First-principles data

CuHg2BS4 (I-4); r²SCAN; length of lattice vector a: 5.496 Å; cell parameter along the c axis: 10.18 Å
YInGa4N6 (Cm), C_N center (site 3 of 4), doped with 16.7% carbon; PBEsol; length of lattice vector a: 5.864 Å; b: 10.21 Å; cell parameter along the c axis: 5.223 Å; mean dopant–neighbour distance over the 4 closest atoms: 2.186 Å; change in average atomic volume: 1.371 %
Ag2HgSnS2Te2 (Fmm2); PBEsol; length of lattice vector a: 8.427 Å; b: 8.790 Å; cell parameter along the c axis: 12.17 Å; calculated density: 6.296 g/cm³; average nearest-neighbour interatomic distance: 2.570 Å; mean bond length at the S site for 4-fold coordination: 2.528 Å
Ag5Sn, (010) film, thickness ≈ 9 Å, indexed as {110} in the underlying cubic cell; PBEsol; length of lattice vector a: 5.052 Å; b: 5.065 Å; average nearest-neighbour interatomic distance: 2.798 Å; height difference Δz between the highest and lowest atoms: 7.030 Å